Calculated properties

formula  space group  case  functional  remark  result
ZnHg$_{2}$Mg$_{3}$Te$_{6}$  P3m1, no. 156  As incorporated on the Te sublattice (next to 4 Hg), sublattice concentration 1/18  DFT-PBEsol  doubtful: the moment doesn't fit the electron count, so bands are partly filled on this k-mesh  calculated gap between filled and empty levels 0.000 eV
IrSc$_{6}$As$_{2}$  P$\bar{6}$2m, no. 189  -  DFT (LDA)  doubtful: it includes the strain energy of another functional's geometry  energy of formation -0.97 eV/atom
LaAu2Zn2  I4/mmm  In substituting for Zn, 1 in 10  DFT-HSE06  -  substitution energy -0.11 eV
GaBaGeH  P3m1, no. 156  (11$\bar{2}$0)-oriented surface, 8.6-Å-thick slab  HISS+SOC  -  electron affinity 2.90 eV
Ni$_{3}$Cu$_{3}$Sc$_{5}$Mg  Imm2, no. 44  -  optPBE-vdW  doubtful: it includes the strain energy of another functional's geometry  energy of mixing from MgSc5Cu6 and MgSc5Ni6 in the Immm structure -0.302 meV/atom
HgBeS$_{2}$  I$\bar{4}$2d, no. 122  (110)-oriented surface, 3.8-Å-thick slab  DFT-PBEsol  -  surface energy 0.36 J/m2
GaFe$_{4}$Ti$_{5}$  P4/mmm, no. 123  (101)-oriented surface, 11.5-Å-thick slab  DFT-HSE06  -  work function 3.65 eV
In$_{3}$AgSb$_{2}$Te$_{2}$  P$\bar{4}$m2, no. 115  -  DFT-PBEsol  -  bulk modulus 43 GPa